Calculated properties

compound	space group	system	functional	remark	result
GaP	F-43m	recoiling Ga atom, bonded to 4 P, 144-atom cell at 0 K, kicked along [1 1 0.17], 28° from pointing at a bonded neighbour, on a line that passes 0.5 Å from the Ga atom 3.8 Å ahead, one trajectory after a recoil of 35.7 eV	r2SCAN molecular dynamics	the atoms were still rearranging at a trajectory's end	number of vacant Ga sites left 0.00; number of vacant P sites left 1; number of atoms left out of place (interstitial, shifted or on another element's site) 2; number of atoms that took a like atom's site 1; final distance of the struck atom from its site 0.4 Å
gaseous Ru(C5Me5)(CO)2Cl	-	from the crystal with space group P-1, 2 formula units per primitive cell, an ordered model of a disordered crystal	rev-vdW-DF2	-	dipole moment 7.49 D; lowest harmonic wavenumber 17 cm-1; mean Ru-Cl bond length 2.406 Å; mean Ru-C bond length 2.151 Å
In-Zn-O in the amorphous phase (In:Zn at. ratio 2:1)	-	O vacancy holding two H (charge 0)	r²SCAN	not checked against measurements; a learned potential made the glass; with the core hole its sign may differ; some sites aren't minima in HSE06; some sites include a lasting rearrangement of the glass	initial-state O 1s binding-energy shift (averaged over the O within 4 Å of the defect, relative to the same atoms without it, mean over 8 sites) 0.00 eV; initial-state O 1s binding-energy shift (averaged over the O within 4 Å of the defect, relative to the same atoms without it, lowest of 8 sites) -0.11 eV; initial-state O 1s binding-energy shift (averaged over the O within 4 Å of the defect, relative to the same atoms without it, highest of 8 sites) 0.24 eV; scatter (1σ) of the initial-state O 1s binding-energy shift (among 8 sites, each averaged over the O within 4 Å of the defect, relative to the same atoms without it) 0.11 eV
HfO2 (polar orthorhombic Pca2₁) doped with La on 6.25% of the cation sublattice and charge-balanced by vacancies on 1.56% of O sites	-	(001) film, in-plane biaxial strain +3%, a single quasi-random Hf30La2O63 configuration, best (lowest) unconstrained path found for reversing P in 32 f.u.	GGA-PBEsol	not checked against measurements	switching barrier 36.0 meV per formula unit
single layer of NbOI2-structured NbOFCl with Cl and F alternating on the bridging sites and the metal atoms paired across Cl	-	in a form with the cell's two metals shifted opposite ways, on the polar form's lattice	LDA	not checked against measurements; it has no polar well	energy relative to the polar form -0.39 meV per 8-atom cell
hydroxylated α-cristobalite SiO2(101) (single silanols, 4.9 OH/nm²)	-	reaction OH* + AcOH → OAc* + H2O (surface group's replacement), cell area 1.63 nm²	r2SCAN+rVV10	-	H-O distance at the transition state (a bond that the reaction forms) 0.96 Å; Si-O distance at the transition state (a bond that the reaction forms) 1.72 Å; O-H distance at the transition state (a bond that the reaction breaks) 2.33 Å; Si-O distance at the transition state (a bond that the reaction breaks) 2.28 Å
the gas-phase abstraction Ta(CH3)3Cl2 + Cl → Ta(CH2)(CH3)2Cl2 + HCl	-	-	r2SCAN-D4//ωB97X-D3(BJ)	the same calculation in ωB97M-V missed its lab check on transition metals' reaction enthalpies	reaction enthalpy at 298 K -40.8 kJ/mol
diffusion of the interstitial O along the coincidence interface of Al3Sc(111) with N-terminated wurtzite AlN(000-1)	-	4:13 coincidence cell, rotation angle 13.9°, AlN strained by 3.2% and 3.2%	GGA-PBEsol	the same calculation in r2SCAN missed its lab check; an idealized interface	migration barrier (along [10-1]) 0.95 eV; migration barrier (along [-12-1]) 0.95 eV; migration barrier in the easiest direction minus the bulk's 0.52 eV; migration barrier in the easiest direction minus the bulk's, plus the segregation energy -1.23 eV
3C-SiC	-	interstitial C (C_i), total magnetic moment 1 μB for q = +1 and 2 μB for q = 0	DD-r2SCAN	a lower electronic state was found; the spin is unsure; such barriers missed their lab check, and real ones can be far lower	Marcus capture barrier (electron capture at charge +1) 0.04 eV; Marcus capture barrier (hole capture at charge 0) 0.67 eV
C interstitial near the amorphous Al2O3/amorphous InGaZn4O7 interface	-	0.1 Å into the amorphous Al2O3 from interface 2, bonded to 2 O + 1 Zn at charge +3, bonded to 1 Ga + 1 O + 1 Zn at charge 0	HISS	one site in one model; shallow levels aren't counted; includes a wider rearrangement of the stack; a charge that is stable in HSE06 wasn't tried in r2SCAN; the defect moves or rebonds away from this site	stable charge with the Fermi level at the VBM of amorphous InGaZn4O7 3 e; stable charge with the Fermi level at the CBM of amorphous InGaZn4O7 2 e
amorphous indium gallium zinc oxide with an atomic ratio of In:Ga:Zn = 1:2:1	-	O atom (bonded to 2 Ga and 1 Zn; 3.52 Å from the defect) at interstitial H (charge +1; as a hydroxyl; nearest metals Ga at 2.3 Å, Ga at 2.4 Å, In at 2.8 Å, Ga at 2.9 Å and In at 3.0 Å)	HSE06 on r2SCAN geometries	such values missed their lab check; a learned potential made the glass; includes a lasting rearrangement of the glass	quadrupole coupling C_Q of ¹⁷O 5.89 MHz
2H-AlN	-	Al-site Re (Re_Al), charge -1, spin 5/2, about C3v symmetry, nucleus: Re with 4 N at 2.09 to 2.15 Å, part of the defect and with the most spin	HSE06	transition-metal guests' couplings missed their lab check; the orbital term is left out, and may be large	axial ¹⁸⁷Re hyperfine coupling b (A∥ = a + 2b) -0.09 MHz
CaF2	Fm-3m	La on Ca's site next to interstitial F, in its lowest form at each charge	DD-r2SCAN	not checked against measurements	relaxation volume (charge 0) 14.0 Å³; slope of the formation energy with tensile biaxial strain in the (001) plane (charge 0, minimum over orientations) -130 meV/%; slope of the formation energy with tensile biaxial strain in the (001) plane (charge 0, maximum over orientations) -113 meV/%; slope of the formation energy with tensile strain under uniaxial stress along [110] (charge 0, minimum over orientations) -36 meV/%; slope of the formation energy with tensile strain under uniaxial stress along [110] (charge 0, maximum over orientations) -31 meV/%
(0001) surface of β-Si3N4 bearing 6.0 NH2 and 6.0 NH per square nanometer	-	band of the Hf-N stretch of NH2 bonded to Hf (one mode per cell) at the reacting site before the step N-HfCl2(NH2)* + NH3 → N-HfCl(NH2)2* + HCl (earlier: HfCl4 binds at N-H and loses Cl as HCl, then NH3 replaces the grafted group's Cl with NH2, releasing HCl), 1.5 nm² surface cell	rev-vdW-DF2	such values missed their lab check in r2SCAN+rVV10; less sure, as it couples to atoms that were held	harmonic wavenumber 491 cm-1
B1 MgO	-	interstitial As (As_i), q = -1	GGA-PBEsol	-	on-site force constant of As (softest direction) 20.8 eV/Å²; on-site force constant of As (intermediate direction) 20.8 eV/Å²; on-site force constant of As (stiffest direction) 34.5 eV/Å²
NiCl2 at Ni-terminated Ni2Si(100) (δ phase, b < a < c axis convention) precovered by 11.5 H per nm²	-	supercell area of 1.05 nm²	rev-vdW-DF2	-	net Bader charge on the adsorbate -0.56 e; work function change on adsorption 0.30 eV; highest harmonic wavenumber of the adsorbate 352 cm-1
Au(111) slab, initially bare, with O surface coverage of 6.9 atoms per square nanometre	-	reaction H2O(g) → O(surface) + H2(g), 0.87 nm² supercell	RPBE//r2SCAN+rVV10	r2SCAN+rVV10 missed its lab check; a rebuilt layer, which a real surface needn't reach	mean reaction energy (from zero up to this coverage) 2.61 eV
Co(acac)2 + CH3 → Co(CH3C(O)CHC(CH2)O)(acac) + CH4 in the gas phase	-	acac: acetylacetonate	PW6B95-D3(BJ)//ωB97X-D3(BJ)	the same calculation in ωB97M-V missed its lab check on transition metals' reaction enthalpies	reaction enthalpy at 298 K -53.5 kJ/mol
second activated complex in the rupture of the Si–N bond of Si(OH)3–NHSiH3 (a cluster mimicking silicon nitride) by HF2⁻ in aqueous medium	-	2 further explicit waters, etchant at 1 mol/L, associative path; at this point: 2 H transfers	ωB97M-V/SMD//B3LYP-D4	-	Si-N Wiberg bond order (bond to the leaving group) 0.58; intrinsic atomic orbital charge on the central Si 1.88 e; intrinsic atomic orbital charge on the leaving N -1.08 e
amorphous InGaZnO4 with a surface OH density of 6.9 nm⁻²	-	band of the O-H stretch of OH bonded to two Zn (one mode per cell) at the reacting site before the step O-H* + TiCl4 → O-TiCl3* + HCl, 1.2 nm² surface cell	r2SCAN+rVV10	not checked against measurements; one small patch, and a learned potential made the glass	infrared intensity (per cell, field normal to the surface) 14 km/mol
Hf0.5Zr0.5O2 (polar orthorhombic Pca2₁) doped with Sr on 3.12% of the cation sublattice and charge-balanced by vacancies on 1.56% of O sites	-	(001) film, in-plane biaxial strain +2%, a single quasi-random Zr16Hf15SrO63 configuration, best (lowest) unconstrained path found for reversing P in 32 f.u.	GGA-PBEsol	not checked against measurements; the path passes a structure below both polar states; its saddle is one of uniform reversal	switching barrier 15.6 meV per formula unit
Cl diffusion along the Σ27 (115)[1-10] symmetric tilt grain boundary in fcc Cu	-	-	RPBE	the same calculation in r2SCAN missed its lab check	segregation energy from its most stable site in bulk Cu (negative if bound) -0.45 eV
m-ZrO2	-	Zr-site Sn (Sn_Zr), total magnetic moment 0 μB for q = 0 and 1 μB for q = -1	HISS	one charge is never the lowest (negative U); the host also self-traps holes; such values missed their lab check	vertical emission energy if radiative (hole capture at charge -1) 3.90 eV
gaseous NbF5(py)	-	name: pentafluoro(pyridine)niobium	binary-encounter-Bethe (BEB) theory on Hartree-Fock orbitals with an ωB97M-V threshold	not checked against measurements	total electron-impact ionization cross section at 12 eV 0.179 Å²; total electron-impact ionization cross section at 15 eV 0.849 Å²; total electron-impact ionization cross section at 20 eV 3.05 Å²; total electron-impact ionization cross section at 30 eV 8.74 Å²; total electron-impact ionization cross section at 50 eV 14.8 Å²; total electron-impact ionization cross section at 70 eV 17.1 Å²
bare (110) surface of RuAl	-	ordered monolayer of the thiol C6H5F9S (R-SH → RS* + ½ H2, R = 1H,1H,2H,2H-perfluorohexyl), coverage 3.19 molecules nm⁻², 2 per surface cell	rev-vdW-DF2	this kind of calculation missed its lab check; r2SCAN+rVV10's magnetism here may be an artefact; such changes were mostly too negative	change in work function on coating 0.25 eV
CoCp(CO)2 adsorbed on fluorinated bixbyite Y2O3(111), with 3.1 bridging F per nm²	-	molecular adsorption, coverage 0.52 nm⁻²	r2SCAN+rVV10	-	net Bader charge on the adsorbate -0.25 e; vacuum level shift on adsorption 0.22 eV
the aqueous cleavage of the Sn-O bond of Sn(CH3)(OH)2-OSn(OH)2CH3 (a cluster model of a tin-oxo resist) by water (helped by NH3)	-	3 further explicit waters, etchant at 1 mol/L, hydrolysis	LC-ωPBE-D3(BJ)/SMD//B3LYP-D4	this method missed its lab check; includes the metal's uptake of water; the metal may hold too few waters; forms with a further bridge, which can be much lower, were left out	Gibbs energy of the reactant complex relative to the separated reactants (25 °C) -34.8 kJ/mol; Gibbs energy of the transition state relative to the separated reactants (Sn-O breaks, 25 °C) 1.8 kJ/mol; Gibbs energy of the product complex relative to the separated reactants (25 °C) -19.3 kJ/mol
hafnon (HfSiO4)	-	defect pair of Si-site Al and O-site F (Al_Si–F_O), global-minimum configuration found for each charge state	HSE06	not checked against measurements	lowest principal value of the elastic dipole (positive if it expands the crystal) (charge 0) 2.2 eV; middle principal value of the elastic dipole (positive if it expands the crystal) (charge 0) 6.4 eV; highest principal value of the elastic dipole (positive if it expands the crystal) (charge 0) 12.2 eV
monoclinic HfO2	-	defect pair of Hf-site Mg and O-site S (Mg_Hf–S_O), charge -1, spin 1/2, on the O site with 3 Hf at a mean 2.08 Å, about C1 symmetry, nucleus: Hf with 7 O at 2.05 to 2.27 Å and 1 S at 2.88 Å, 2.88 Å from the atom with the most spin	DD-PBE0 on HSE06 geometries	this charge is never the stable one; the isotropic part lacks core polarization	isotropic ¹⁷⁷Hf hyperfine coupling a -11.8 MHz; axial ¹⁷⁷Hf hyperfine coupling b (A∥ = a + 2b) 0.31 MHz
cubic indium arsenide InAs	F-43m, no. 216	tensile axis ∥ [210], all other σij = 0	r²SCAN	-	transverse strain (along [001], at 1% tensile strain) -0.4 %; transverse strain (along [001], at 2.5% tensile strain) -1.2 %; transverse strain (along [001], at 5% tensile strain) -2.3 %; transverse strain (along [001], at 7.5% tensile strain) -3.6 %; transverse strain (along [001], at 10% tensile strain) -4.9 %; transverse strain (along [001], at 12.5% tensile strain) -6.3 %
cubic Ta	Im-3m, no. 229	vacancy-assisted Bi migration, substitutional on the Ta site, paired with V_Ta	r²SCAN	not checked against measurements	migration barrier (in all three dimensions) 1.13 eV; top of the highest hop in which the guest moves (above the lowest guest-vacancy pair) 0.53 eV; solute-vacancy binding energy (positive if they attract) 0.56 eV
hafnium zirconium oxide HfZrO4	Pc, no. 7	defect pair of O-site N and Hf-site Sr (N_O–Sr_Hf), alloy with ordered site occupancies, energetically preferred defect structure taken separately for each charge	DD-r2SCAN	not checked against measurements	relaxation volume (charge +1, Fermi level at the valence band top) 14.5 Å³; relaxation volume (charge +1, Fermi level at the conduction band bottom) 16.6 Å³; slope of the formation energy with tensile biaxial strain in the (001) plane (charge +1, Fermi level at the valence band top) -181 meV/%; slope of the formation energy with tensile strain under uniaxial stress along [100] (charge +1, Fermi level at the valence band top) -99 meV/%